DFT results

Al3Mn4Si (space group P4/mmm, tetragonal), (001) biaxial strain, ε = +2.25% by MACE-MPA-0 (machine-learned potential) -> energy relative to the unstrained cell 1.932 meV/atom, mean in-plane stress, positive in tension 0.624 GPa